amorphous InZnO_x (In/Zn = 1/3), O atom (bonded to 2 In and 2 Zn; 3.98 Å from the defect) at interstitial H (charge -1; as a hydroxyl; nearest metals Zn at 2.4 Å, Zn at 2.5 Å, Zn at 2.6 Å, Zn at 2.6 Å and Zn at 2.7 Å) | DFT (r2SCAN) (remark: not checked against measurements; a learned potential made the glass; it may ionize in a larger cell; metals trap two of the electrons, and in HSE06 such forms are almost never as stable as charge +1; without the cell's charged background, about 0.2 eV higher per unit of positive charge; with the core hole its sign may differ) | initial-state ΔBE(O 1s) vs. the O mean in the defect-free film: 0.10 eV | O 1s BE shift (initial state only, same atom, defective minus pristine): 0.02 eV
amorphous InGaZnO4 of low density (4.75 g/cm³), O atom (bonded to 1 Ga and 2 Zn; 2.88 Å from the defect) at interstitial H (charge -1; as a hydroxyl; nearest metals Ga at 2.4 Å, Ga at 2.5 Å, Zn at 2.5 Å, Zn at 3.2 Å and In at 3.4 Å) | DFT (r2SCAN) (remark: not checked against measurements; a learned potential made the glass; metals trap two of the electrons, and in HSE06 such forms are almost never as stable as charge +1; includes a lasting rearrangement of the glass; without the cell's charged background, about 0.2 eV higher per unit of positive charge; with the core hole its sign may differ) | initial-state ΔBE(O 1s) vs. the O mean in the defect-free film: -0.04 eV | O 1s BE shift (initial state only, same atom, defective minus pristine): 0.11 eV